Calculated properties

According to optB88-vdW, a (110)-oriented surface of C5NbTa2V2 (space group I4/mmm) (film thickness 4.3 Å) has a computed band gap of 0.00 eV.
At the DFT-r2SCAN level, the (110) surface of Nb2VMo (space group F-43m) (8.9 Å film) shows a surface energy of 2.41 J/m^2.
According to PET-MAD-S 1.6 (machine-learned potential), Ca2AgInSe4 (space group I-42m) has a K_0 of 39 GPa.
According to DFT-PBEsol, Sc3Y4 (space group I4/mmm) has a lowest q = 0 optical phonon frequency ν_opt (minus sign if imaginary) of 53.09 cm^-1.
At the DFT-r2SCAN level, Va_Ta× in indium orthotantalate (InTaO4) (space group Cmmm) (calculated in a cell of 24 atoms) shows a total spin moment per cell of 5 μ_B and a highest spin magnetic moment among all atomic sites of 0.851 μ_B.
At the LAK level, B_C (next to 3 Hf and 3 V) in C3Hf2V (space group P-3m1) (on 1 of 12 sublattice sites) (remark: doubtful: it includes the strain energy of another functional's geometry) shows a ΔE_sub of 0.55 eV.
At the optB88-vdW level, Ge_Mo× (next to 2 V) in Ge2Mo5V (space group P-4m2) (calculated in a cell of 32 atoms) shows a N(E) within ~0.4 eV of E_F of 0.585 states/eV per atom.
According to DFT-r2SCAN, Ti_Zr in CaP2Zr (space group R-3m) (on 1 of 7 sublattice sites) has a ΔE_sub of 1.06 eV.